| Compound | Space group | Functional | Result |
|---|---|---|---|
| Ta₂ReB₂ | No. 127 | r²SCAN | energy of formation -0.77 eV per atom |
| CuAu₂TaTe₄ | No. 144 | r²SCAN | volume 29.4 Å³ per atom |